Calculated properties

crystal  space group  case  functional  remark  energy of formation [eV per atom]  lab value
Ti3Mo3CN5  P3m1, No. 156  -  MACE-MPA-0 (machine-learned potential)  -  -0.9  -
Sr2TiSnO6  P4/mmm, No. 123  -  GGA-PBEsol  -  -2.8  -
ordered Sc0.75Al0.25N  R-3m, No. 166  -  rVV10  doubtful: it includes the strain energy of another functional's geometry  -1.8  -
HfSi4C3Ge2  P3m1  -  GGA-PBEsol  -  0.0  -
TiGeO4  Cmmm, No. 65  -  GGA-PBE  -  -2.3  -
BaZrS3  P6_3/mmc, No. 194  -  optB88-vdW  doubtful: it includes the strain energy of another functional's geometry  -2.0  -
KBiTi2O6  I-42m, No. 121  -  GGA-PBEsol  -  -2.5  -
ordered GaTe0.5Se0.5  P3m1, No. 156  P3m1 order with 33% unlike pairs  PBE+D3(BJ)  -  -0.4  -
CoZnO2  R-3m, No. 166  started as C2/m  GGA-PBE  -  -0.9  -
InN  -  -  MACE-MPA-0+D3(BJ) (machine-learned potential)  -  0.0  formation enthalpy -4.6 kcal/mol (wurtzite, 298 K)
Nb3ZrC2  Cm, No. 8  -  PET-OMat-S (machine-learned potential)  -  -0.5  -
YIn3N4  Cmmm  -  r2SCAN meta-GGA  -  -0.4  -